Calculations on tetragonal (P42/nmc) ZrO₂:Ca with Ca at a cation-site fraction of 3.12% and compensating V_O at an O-site fraction of 1.56% (film constrained in plane to the (111) net of the polar phase, biaxially strained by +3%, own lowest-energy orientation, alloy modeled by one Zr₃₁CaO₆₃ SQS) with r²SCAN+rVV10 (remark: this method missed its lab check; the tetragonal cell is distorted, and is tetragonal only on average; linear only in small fields) yield a mean static permittivity (at fixed strain) of 39.7, a static permittivity normal to the film (at fixed strain, with its fourfold axis at about 55° to the film's normal) of 29.2, a lowest principal static permittivity (at fixed strain) of 20.9, a middle principal static permittivity (at fixed strain) of 35.9 and a highest principal static permittivity (at fixed strain) of 62.3. Calculations on the reaction HCl* + O* → OH* + Cl* on Mo/N-terminated β-Mo2N(001) with RPBE//rev-vdW-DF2 (remark: not checked against measurements) yield a reaction energy (each species adsorbed separately) of -1.57 eV. With RPBE, we obtain for hexagonal rhenium diboride (remark: not checked against measurements) a ballistic conductance per area (across the (0001) plane) of 0.892 ×10¹⁵ S/m², a ballistic conductance per area (across the (10-10) plane) of 0.463 ×10¹⁵ S/m², a ballistic conductance per area (across the (11-20) plane) of 0.455 ×10¹⁵ S/m², a ballistic conductance per area (across the (10-11) plane) of 0.574 ×10¹⁵ S/m² and a ballistic conductance per area (mean over all planes) of 0.675 ×10¹⁵ S/m². With DFT (r2SCAN), we obtain for an O atom (bonded to 3 In; 3.40 Å from the defect) at an O vacancy holding one H (charge -1; as H on metal; the missing O was bonded to 3 In; nearest metals In at 1.4 Å, In at 1.9 Å, In at 2.3 Å, In at 3.1 Å and In at 3.8 Å) in amorphous In₂O₃ (remark: not checked against measurements; a learned potential made the glass; metals trap two of the electrons, and in HSE06 such forms are almost never as stable as charge +1; without the cell's charged background, about 0.2 eV higher per unit of positive charge; with the core hole its sign may differ) an initial-state O 1s binding-energy shift (relative to its element's mean in the defect-free film) of -0.19 eV and an initial-state O 1s binding-energy shift (relative to the same atom without the defect) of -0.09 eV. Calculations on H-adatom-decorated Fe_Mo in isolated 1L 2H-MoS₂ with r²SCAN+rVV10 (remark: not checked against measurements) yield a binding energy (positive if they attract) (between neutral defects) of 1.62 eV. Calculations on the gas-phase reaction MgCp2(OMe2) → MgCp2 + Me2O with PBE0-D3(BJ) (remark: not checked against measurements) yield a bond dissociation enthalpy at 298 K of 16.5 kJ/mol and a reaction entropy at 298 K and 1 bar of 135 J/(mol K). With r²SCAN on HSE06 geometries, we obtain for a vacancy of In in zinc-blende InP in F-43m (charge -2, spin 1/2, about C3v symmetry, nucleus: In with 4 P at 2.55 to 2.58 Å, 2.56 Å from the atom with the most spin, mean of 3 alike) (remark: the isotropic part lacks core polarization; in a test radical the isotropic part was over 25% off the all-electron value) an isotropic ¹¹⁵In hyperfine coupling a of -81.4 MHz and an axial ¹¹⁵In hyperfine coupling b (A∥ = a + 2b) of -1.83 MHz. With rev-vdW-DF2, we obtain for a 6-atom Sn cluster on bare α-Al2O3(0001) (lowest form found, unreacted with the surface) (remark: the same calculation in r2SCAN+rVV10 missed its lab check) a binding energy per atom against isolated adatoms (positive if bound) of 1.05 eV, an energy to detach one atom as an isolated adatom of 1.43 eV, an energy to split into adsorbed clusters of 4 and 2 atoms of 1.51 eV and an energy to split into adsorbed clusters of 3 and 3 atoms of 1.08 eV. With HISS, we obtain for an O vacancy with added 2 H near the interface of amorphous Al2O3 on amorphous InGaZnO4 (0.4 Å into the amorphous Al2O3 from interface 2) (remark: one site in one model; shallow levels aren't counted; the passivant doesn't stay bonded at the defect; includes a wider rearrangement of the stack) a stable charge with the Fermi level at the VBM of amorphous InGaZnO4 of 4 e and a stable charge with the Fermi level at the CBM of amorphous InGaZnO4 of 2 e. With DFT-PBEsol, we obtain for La-doped wurtzite Al₀.₆₇Sc₀.₃₃N with La on 16.7% of cation sites (relaxed lattice parameters and positions (zero stress), one Al₂₄Sc₁₆La₈N₄₈ SQS, no configurational averaging) a static permittivity perpendicular to c (at fixed strain) of 14.28 and a static permittivity along c (at fixed strain) of 17.82. Calculations on a Zn atom (bonded to 4 O; 2.72 Å from the defect) at interstitial H (charge -1; as H on metal; nearest metals Ga at 1.6 Å, Zn at 2.1 Å, Ga at 2.6 Å, Zn at 2.7 Å and Ga at 3.1 Å) in amorphous In-Ga-Zn oxide (In:Ga:Zn = 1:1:2) with DFT (r2SCAN) (remark: not checked against measurements; a learned potential made the glass; usually not the lowest form at this charge; without the cell's charged background, about 0.2 eV higher per unit of positive charge; with the core hole its sign may differ) yield an initial-state Zn 1s binding-energy shift (relative to its element's mean in the defect-free film) of -0.23 eV and an initial-state Zn 1s binding-energy shift (relative to the same atom without the defect) of -0.11 eV. Calculations on three-step thermal ALD of Ru on the Ru(0001) surface with sequential [RuCl₂(CO)₃]2, O₃ and H₂ exposures (doses: 10 Pa for 2 s then 100 Pa for 10 s then 100 Pa for 10 s, with 5 s purges) with a mean-field microkinetic model on optB88-vdW//rev-vdW-DF2 (worse than guessing on published processes) (remark: this model missed its lab check; the model has no sink for the precursor's carbon, so any that stays limits growth; self-limited growth) yield a net Ru growth per cycle (200 °C) of 2.4 atoms/nm² and a net Ru growth per cycle (300 °C) of 3.3 atoms/nm². Calculations on monoclinic (P21/c) HfO2 with Y on 6.25% of the cation sites, Si on 3.12% of the cation sites and compensating vacancies on 1.56% of the O sites (stress-free, one quasi-random Hf29Y2SiO63 cell) with r²SCAN+rVV10 (remark: not checked against measurements) yield a mean optical permittivity of 4.45. With LC-ωPBE-D3(BJ)/SMD//B3LYP-D4, we obtain for the aqueous cleavage of the Si-Si bond of SiH2(SiH3)-SiH3 (a cluster model of silicon) by water (helped by F⁻) (3 further explicit waters, etchant at 1 mol/L, direct path with no adduct) (remark: this method missed its lab check; no saddle was found, so a constrained structure stands in for it) a Gibbs energy of the first transition state relative to the separated reactants (Si-O forms, Si-Si breaks and H transfer, 25 °C) of 127.6 kJ/mol. Calculations on the gas-phase dissociative ionization e⁻ + AlHEt2 → AlHEt⁺ + C2H5 + 2 e⁻ with CCSD(T)//ωB97X-D3(BJ) (remark: not checked against measurements) yield a thermochemical threshold energy at 0 K of 9.79 eV. Calculations on a Zn atom (neighbours O at 2.02, 2.04, 2.10 and 2.11 Å; H at 1.76 Å; nearest metal Zn at 2.77 Å; 1.76 Å from the defect) at interstitial H (charge -1; as H on metal; nearest metals Zn at 1.8 Å, In at 2.0 Å, Zn at 2.1 Å, Ga at 3.1 Å and Ga at 3.4 Å) in amorphous InGaZnO₄ quenched at 3 K/ps with LAK on r²SCAN geometries (remark: such values missed their lab check; a learned potential made the glass; usually not the lowest form at this charge; includes a lasting rearrangement of the glass) yield a quadrupole coupling C_Q of ⁶⁷Zn of 21.6 MHz and a field-gradient asymmetry η of 0.18. Calculations on the H⁻/GeH₂(py) DEA channel (gas phase, GeH(py) as the neutral fragment) (py: pyridine) with CCSD(T)//ωB97X-D3(BJ) (remark: not checked against measurements) yield a thermochemical threshold energy at 0 K of 2.20 eV. Calculations on Ti(OMe)4 adsorbed on amorphous SiO2 with 4.1 OH per nm² (non-dissociative adsorption, θ = 0.69 nm⁻²) with r²SCAN+rVV10 (remark: this method missed its lab check; one small patch, and a learned potential made the glass; counts from the monomer, though the vapour can be largely dimers; the surface is metastable, as it has a lower form) yield an adsorption energy (negative if bound) of -1.45 eV. With r²SCAN on HSE06 geometries, we obtain for B at the Ge position adjacent to a Si vacancy in zinc-blende SiGe in No. 216 (an ordered alloy, charge 0, spin 1/2, about Cs symmetry, nucleus: Si with 4 Ge at 2.40 to 2.41 Å, 2.4 Å from the atom with the most spin, mean of 2 alike) a net spin on the atom (in its Voronoi cell) of 0.040 electrons. With optB88-vdW//rev-vdW-DF2, we obtain for Co(0001) with an adlayer of Cl atoms (lateral cell area: 0.85 nm²) (remark: not checked against measurements) a mean formation energy per adsorbate (9.4 per nm², against Cl2(g)) of -2.08 eV, a mean formation energy per adsorbate (10.6 per nm², against Cl2(g)) of -1.88 eV and a mean formation energy per adsorbate (14.1 per nm², against Cl2(g)) of -1.17 eV. Calculations on C at the O position adjacent to an O vacancy in monoclinic HfZrO₄ (hafnium zirconate) in No. 7 (polar orthorhombic phase, Hf and Zr in alternate (001) planes, charge +1, spin 1/2, on the O site with 2 Hf and 2 Zr at a mean 2.19 Å and the O site with 2 Hf and 2 Zr at a mean 2.19 Å, about C1 symmetry, nucleus: Zr with 6 O at 2.06 to 2.28 Å and 1 C at 2.32 Å, 2.32 Å from the atom with the most spin) with hybrid DFT (HSE06) (remark: this charge is never the stable one; the isotropic part lacks core polarization) yield an axial ⁹¹Zr hyperfine coupling b (A∥ = a + 2b) of -7.43 MHz. With RPBE//r²SCAN+rVV10, we obtain for the etch step *Ni + *Cl → NiCl(g) (the Ni is an adatom, and takes Cl from the terrace) on NiAl(110) with 1.1 Cl per nm² on its terrace (0.92 nm² cell) (remark: not checked against measurements; another form of the site takes a further ligand with no barrier; the open-shell product is less sure) an overall barrier (largest rise from any state to a later one, desorption included) of 2.75 eV. With optB88-vdW//rev-vdW-DF2, we obtain for SiCl₄ on Si-terminated HfSi(210) (b < c < a setting) (remark: the same calculation in rev-vdW-DF2 missed its lab check on binding energies) a harmonic free energy of adsorption at 10 Pa (200 °C) of 0.46 eV, a harmonic free energy of adsorption at 10 Pa (300 °C) of 0.69 eV and a harmonic free energy of adsorption at 10 Pa (400 °C) of 0.92 eV. With transition-state theory on r²SCAN+rVV10, we obtain for Mo(CO)6 adsorbed on a full inhibitor layer of 1,2,4-triazole (bound by triazole → C2H3N3*; 2.7 per nm²) on clean W(110) (1.48 nm² periodic slab, gas held at 10 Pa) (remark: not checked against measurements; with estimated vibrations) a log10 of the equilibrium fractional coverage by the intact molecule, ignoring reactions (250 °C) of -7.5.